Computed values

- perovskite-phase YAlO3, stress-free Pnma structure: HSE06 on r2SCAN+rVV10 geometries (remark: not checked against measurements) calculated bandgap 7.4 eV
- gas-phase ion-pair process e⁻ + HfCl2(OH) → HfCl2⁺ + OH⁻ + e⁻: PBE0-D3(BJ)//ωB97X-D3(BJ) (remark: not checked against measurements) thermodynamic energy threshold E_thr at 0 K 11.48 eV
- gas-phase reaction MoOF4 + SiH3OH → Mo(OSiH3)(OH)F4, second reactant: a molecular model of a lone silanol, in its smallest model; surface modeled: silica: PW6B95-D3(BJ)//ωB97X-D3(BJ) (remark: not checked against measurements) ΔrH(298 K) 11.9 kJ mol⁻¹
- gas-phase reaction Ti(OtBu)4 → Ti(OtBu)3 + OtBu: a collision-limit estimate on r2SCAN-D4//PBE0-D3(BJ) (remark: not checked against measurements) upper-bound log10 k(p→∞) at 200 °C, with k in s⁻¹ -23.3, upper-bound log10 k(p→∞) at 300 °C, with k in s⁻¹ -15.3, upper-bound log10 k(p→∞) at 400 °C, with k in s⁻¹ -9.7
- bond scission in COH* to give OH* and a carbon adatom on the Si-terminated IrSi(011) facet (axes ordered b < a < c): RPBE//rev-vdW-DF2 ETS − EIS, with the adsorbed reactant as initial state 1.07 eV
- gas-phase dissociation MoO2Cl(OEt) → MoO2(OEt) + Cl: CCSD(T)//ωB97X-D3(BJ) (remark: not checked against measurements; some of this molecule's thresholds have a large triples correction) bond dissociation energy (BDE) at 0 K 4.28 eV
- interstitial H in amorphous In-Ga-Zn-O with an In:Ga:Zn atomic ratio of 3:2:1, N = 174 atoms, sample 3: HISS + transition-state theory with r2SCAN prefactors (remark: a learned potential made the glass; the activation energy is too high, to judge by measurements) log₁₀ Dq (cm² s⁻¹), q = +1, at 100 °C -21.2, log₁₀ Dq (cm² s⁻¹), q = +1, at 200 °C -16.8, log₁₀ Dq (cm² s⁻¹), q = +1, at 300 °C -13.9, log₁₀ Dq (cm² s⁻¹), q = +1, at 400 °C -11.9
- the gas-phase dissociation TaHCl4 → TaCl4 + H: r2SCAN-D4//ωB97X-D3(BJ) (remark: not checked against measurements) bond dissociation energy (BDE) at 0 K 2.49 eV
- the reaction CH3CH* + O* → CH2CH* + OH* on Pt(111): optB88-vdW//rev-vdW-DF2 (remark: the same calculation in rev-vdW-DF2 missed its lab check) energy barrier measured from the isolated adsorbed reactants 1.11 eV
- calcium-substituted zincblende GaN with a cation-site dopant fraction of 12.5% balanced by vacancies at 4.17% of the nitrogen positions, zero stress, one Ga42Ca6N46 special quasirandom structure (SQS): DFT (LDA) (remark: not checked against measurements) ΔE relative to wurtzite 38.1 meV per formula unit
- underdense amorphous InGaZnO4 of density 4.75 g/cm³, O atom (bonded to 2 Ga and 1 Zn; 2.88 Å from the defect) at interstitial H (charge -1; as a hydroxyl; nearest metals Zn at 2.5 Å, In at 2.9 Å, Ga at 3.3 Å, Ga at 3.4 Å and Zn at 3.6 Å): HSE06 on r2SCAN geometries (remark: such values missed their lab check; a learned potential made the glass; it may ionize in a larger cell; metals trap two of the electrons, and in HSE06 such forms are almost never as stable as charge +1) ¹⁷O quadrupolar coupling constant C_Q 5.87 MHz
- W at the Rh(111)/TiN(111) coincidence interface with N-terminated TiN, 1.00 nm² of interface per solute atom, surface cell ratio 16:13, relative rotation 13.9°, residual TiN strain -0.4% / -0.4%: RPBE (remark: not checked against measurements; an idealized interface, with no sites tried inside the TiN) segregation energy at the most stable site, relative to a substitutional site in bulk Rh (negative = favorable segregation) -0.28 eV
- monoclinic HfO2, fluorine substituting for oxygen paired with carbon substituting for oxygen, most stable geometry for each charge state: DD-r2SCAN (remark: not checked against measurements) lowest of the three principal elastic dipole components, charge -1, Fermi level pinned to the VBM (positive = lattice dilation) 6.0 eV, median eigenvalue of Pij for q = -1 and EF = Ev (positive = lattice expansion) 8.5 eV, elastic dipole tensor, max. principal value (q = -1, EF at VBM, > 0 for expansion) 14.4 eV
- Si0.5Ge0.5(100)-(2×1) slab whose dimer atoms each carry one H, reaction Si-H* + ZnEt2 → Si-ZnEt* + C2H6 (ligand exchange on a hydrogen-ended surface), slab model with a 1.22 nm² lateral cell: HSE06-D3(BJ)//r2SCAN+rVV10 (remark: not checked against measurements; one random arrangement of the alloy) activation energy with respect to the adsorbed reactant 1.37 eV, TS energy vs. separated reactants 0.71 eV, reverse barrier from the adsorbed products 2.23 eV, overall kinetic barrier for reaction and desorption (largest cumulative climb between any state and a later one) 1.37 eV
- interstitial O in amorphous In-Ga-Zn-O with an In:Ga:Zn atomic ratio of 2:1:2, at a site where it rests at charge 0 as a peroxide ion, with O bonded to Ga at 1.98 Å, In at 2.24 Å, and O bonded to Zn at 1.95 Å, Zn at 1.99 Å, Fermi level at the conduction band minimum, against ½O2: DFT (r2SCAN) (remark: a learned potential made the glass; not checked against measurements, and a related check on crystals missed; one site in one model) charged-state formation energy (q = 0) 0.70 eV, charged-state formation energy (q = -2) -0.67 eV
- ScSi [Cmcm], scandium self-interstitial, in an interstitial hole (non-split), lowest formation energy among the sites found: PBEsol + dilute-defect thermodynamics with r2SCAN vibrations (remark: not checked against measurements) lg cd at thermal equilibrium, 400 °C, stoichiometric material, cd per lattice site -38.9, log10 of the equilibrium defect concentration per lattice site at 400 °C with 0.2 at.% excess Sc -25.5, log10 of the equilibrium defect concentration per lattice site at 400 °C with 0.2 at.% excess Si -46.4